Simulation summary

Crystal	Case	Method	Remark	Static permittivity perpendicular to c (at fixed strain)	Static permittivity along c (at fixed strain)
wurtzite AlN with 8.33% Ga and 8.33% Lu on the cation sublattice	fully relaxed Al$_{40}$Ga$_4$Lu$_4$N$_{48}$ supercell, one special quasi-random structure	PBEsol	-	8.88	10.53
wurtzite GaN with 12.5% Zn and 12.5% Sn on the cation sublattice	fully relaxed Ga$_{36}$Zn$_6$Sn$_6$N$_{48}$ supercell, one special quasi-random structure	r2SCAN+rVV10	not checked against measurements	10.63	11.96
wurtzite GaN with 16.7% Zn and 16.7% Si on the cation sublattice	(0001) film, equibiaxial strain -2%, one SQS realization, cell contents Ga$_{32}$Zn$_8$Si$_8$N$_{48}$	PBEsol	not checked against measurements	9.97	11.35
Al$_{0.75}$Sc$_{0.25}$N (wurtzite), La content 16.7% of cation sites	(0001) film, equibiaxial strain 0%, one SQS realization, cell contents Al$_{28}$Sc$_{12}$La$_8$N$_{48}$	LDA	not checked against measurements	13.31	16.69
Be,O-codoped wurtzite AlN with 2.08% of the cation sites occupied by Be and 2.08% of the anion sites by O	fully relaxed Al$_{47}$BeN$_{47}$O supercell, one special quasi-random structure	r2SCAN	-	7.78	9.14
wurtzite AlN with Mg on 8.33% of the cation sites and Ti on 8.33% of the cation sites	(0001) film at +2% biaxial strain, one quasi-random Al40Mg4Ti4N48 cell	r2SCAN	not checked against measurements	8.97	11.70
wurtzite Al0.67Sc0.33N with In on 2.08% of the cation sites	stress-free, one quasi-random Al31Sc16InN48 cell	LDA	-	9.87	13.74
wurtzite AlN with In on 16.7% of the cation sites, with the dopants filling whole columns along c	stress-free, Al40In8N48 cell	LDA	-	8.71	10.21
GaN (wurtzite), B content 8.33% of cation sites	fully relaxed Ga$_{44}$B$_4$N$_{48}$ supercell, one special quasi-random structure	LDA	not checked against measurements	9.83	10.93
Zn$_{0.67}$Mg$_{0.33}$O (wurtzite), Ca content 4.17% of cation sites	fully relaxed Zn$_{30}$Mg$_{16}$Ca$_2$O$_{48}$ supercell, one special quasi-random structure	PBEsol	not checked against measurements	7.92	9.11
Ti,C-codoped wurtzite Al$_{0.67}$Sc$_{0.33}$N with 2.08% of the cation sites occupied by Ti and 2.08% of the anion sites by C	fully relaxed Al$_{31}$Sc$_{16}$TiCN$_{47}$ supercell, one special quasi-random structure	PBEsol	-	10.24	14.55
AlN (wurtzite), Lu content 16.7% of cation sites	(0001) film, equibiaxial strain +1%, one SQS realization, cell contents Al$_{40}$Lu$_8$N$_{48}$	LDA	not checked against measurements	9.06	11.57
AlN (wurtzite), Nd content 4.17% of cation sites	fully relaxed Al$_{46}$Nd$_2$N$_{48}$ supercell, one special quasi-random structure	LDA	-	8.68	10.28
wurtzite Al0.67Sc0.33N with Zn on 8.33% of the cation sites and Si on 8.33% of the cation sites	stress-free, one quasi-random Al24Sc16Si4Zn4N48 cell	r2SCAN+rVV10	-	9.88	13.83
wurtzite AlN with Ca on 8.33% of the cation sites and Hf on 8.33% of the cation sites	(0001) film at +1% biaxial strain, one quasi-random Al40Ca4Hf4N48 cell	r2SCAN+rVV10	not checked against measurements	8.88	11.25
wurtzite AlN with 8.33% Ca and 8.33% Si on the cation sublattice	(0001) film, equibiaxial strain +2%, one SQS realization, cell contents Al$_{40}$Ca$_4$Si$_4$N$_{48}$	LDA	not checked against measurements	9.12	10.80
wurtzite Al0.67Sc0.33N with compensating vacancies on 2.08% of the cation sites and compensating vacancies on 2.08% of the N sites	stress-free, one quasi-random Al31Sc16N47 cell	HSE06	-	9.32	13.77
wurtzite GaN	(0001) film at 0% biaxial strain	PBEsol	not checked against measurements	10.11	11.19
AlN (wurtzite), Gd content 8.33% of cation sites	(0001) film, equibiaxial strain +3%, one SQS realization, cell contents Al$_{44}$Gd$_4$N$_{48}$	PBEsol	not checked against measurements	9.69	12.03
wurtzite AlN with 8.33% Zn and 8.33% Hf on the cation sublattice	(0001) film, equibiaxial strain +1%, one SQS realization, cell contents Al$_{40}$Zn$_4$Hf$_4$N$_{48}$	LDA	not checked against measurements	9.04	12.19
wurtzite GaN with 16.7% Ca and 16.7% Ti on the cation sublattice	fully relaxed Ga$_{32}$Ca$_8$Ti$_8$N$_{48}$ supercell, one special quasi-random structure	HSE06	not checked against measurements	11.29	13.87
AlN (wurtzite), La content 16.7% of cation sites	(0001) film, equibiaxial strain -2%, one SQS realization, cell contents Al$_{40}$La$_8$N$_{48}$	PBEsol	not checked against measurements	11.73	13.84
GaN (wurtzite), Gd content 4.17% of cation sites	fully relaxed Ga$_{46}$Gd$_2$N$_{48}$ supercell, one special quasi-random structure	PBEsol	not checked against measurements	10.46	11.65
wurtzite GaN with 4.17% Sr and 4.17% Ti on the cation sublattice	fully relaxed Ga$_{44}$Sr$_2$Ti$_2$N$_{48}$ supercell, one special quasi-random structure	HSE06	not checked against measurements	9.89	11.19